Within optB86b-vdW, CoRhHfSc (F4̄3m) (remark: doubtful: it includes the strain energy of another functional's geometry) is found to have a formation energy of -0.66 eV/atom.

the (010) Zn₅Rh₂La surface (Immm) (7.5 Å film) was studied in HSEsol, where its work function Φ equals 3.93 eV.

Within r2SCAN, Sr2Sc2Ag2Te3Se3 (Amm2) is found to have an avg. distance from Se to its 3 NNs of 2.715 Å.

NiCa₂ (Cmcm) was studied in HISS, where its computed band gap equals 0.00 eV.

Zn substituting for Al (site 1 of 3) in GaAl3N2As2 (Pm) (1 in 12) was studied in WC (remark: doubtful), where its D(E) averaged from about 0.4 eV below to about 0.4 eV above EF equals 0.116 states/eV per atom.

Within PBEsol, the point defect V_Ca (q = 0) (site 3 of 3) in Ca₅Sr₂Ba₅ (C2/m) (36-atom cell) is found to have a D(E) averaged from about 0.4 eV below to about 0.4 eV above EF of 1.436 states/eV per atom.

The point defect Ag_Au (next to 12 Au) in Au₇Rh (Fm3̄m) (1 in 28) was studied in PET-MAD-S 1.6 (machine-learned potential), where its substitution energy equals -0.17 eV.

Within r2SCAN+D3(BJ)-ATM, the point defect Nb_Al in wurtzite AlN (1 in 24) is found to have a substitution energy of 4.07 eV.

the (100) Cu₈Ge surface (I4/mmm) (15.3 Å film) was studied in r2SCAN, where its work function Φ equals 4.33 eV.

V2Ni13 (P-1) was studied in PBEsol, where its D(E) averaged from about 0.4 eV below to about 0.4 eV above EF equals 1.317 states/eV per atom, its Voigt–Reuss–Hill shear modulus equals 102.4 GPa, its E_VRH equals 268.8 GPa, its Voigt-Reuss-Hill Poisson ratio ν_VRH equals 0.312, its polycrystalline longitudinal elastic wave velocity vl equals 6.430 km s⁻¹ and its transverse sound velocity vt of the polycrystalline aggregate equals 3.360 km s⁻¹.

Within r2SCAN, the point defect V_Sb (q = 0) (8-fold site) in LaMgSb₂ (P4/nmm) (64-atom cell, from the pure elements) is found to have a formation energy of 1.67 eV.

MnNiZn3Cd3 (Amm2) was studied in OFR2, where its computed band gap equals 0.00 eV.

Within HSE06, a (010) film of SnPbCa₂O₆ (about 12 Å thick (on the ordered crystal's own axes)) is found to have a computed band gap of 2.22 eV.

Within HSE06, the (101) surface of Ti5AlSb2 (I4/mcm) (11.5 Å film) is found to have a work function Φ of 3.82 eV.

Within mBEEF, the (110) PuTe surface (Fm3̄m) (4.3 Å film) is found to have a net magnetization of 3.00 μ_B/atom.

The point defect Li_Hg (site 2 of 2) in Hg₂GeSe₄ (I4̄) (1 in 10) was studied in N12 (remark: doubtful: it includes the strain energy of another functional's geometry), where its substitution energy equals -0.53 eV.

Within HSE06, the point defect Al_Hf in rock salt HfC (1 in 16) is found to have a D(E) averaged from about 0.4 eV below to about 0.4 eV above EF of 0.143 states/eV per atom.

the (112̄0) In₂Ti₂N surface (R3̄m) (7.8 Å film) was studied in SevenNet-0 (machine-learned potential), where its surface energy per unit area equals 1.06 J m-2.

the (110) Al₃RhRu₂ surface (P4/mmm) (4.2 Å film) was studied in HISS+SOC, where its computed band gap equals 0.00 eV.

the (110) IrFe₂ surface (C2/m) (10.5 Å film) was studied in LDA, where its net magnetization equals 2.02 μ_B/atom.

Within r2SCAN+SOC, the point defect V_Se (q = 0) (5-fold site) in ScY₃La₃Se₈ (R3̄m) (30-atom cell) is found to have a D(E) averaged from about 0.4 eV below to about 0.4 eV above EF of 0.505 states/eV per atom.

the (110) AlLa₅Mg₄ surface (P4/mmm) (10.9 Å film) was studied in r2SCAN+SOC, where its D(E) averaged from about 0.2 eV below to about 0.2 eV above EF equals 0.946 states/eV per atom.

Within MACE-MPA-0 (machine-learned potential), HgRh₃PdLa (R3m) is found to have a Voigt–Reuss–Hill shear modulus of 35.27 GPa, an E_VRH of 96.33 GPa, a maximum zone-centre vibrational frequency of the computational cell of 218.7 cm^-1, a mixing enthalpy with respect to F4̄3m LaPd₄Hg and F4̄3m LaRh₄Hg of 19.69 meV per atom, a Voigt-Reuss-Hill Poisson ratio ν_VRH of 0.365 and a polycrystalline longitudinal elastic wave velocity vl of 3.863 km s⁻¹.

Within r2SCAN, the (101̄0) Mo₃CsTe₃ surface (P6₃/m) (8.7 Å film) is found to have a surface energy per unit area of 0.15 J m-2.